Within r2SCAN, Mn2CrVSe6 in R3 is found to have an incompressibility of 77 GPa. LaAuS2 in Pnnm was studied in r2SCAN+rVV10, where its incompressibility equals 55 GPa.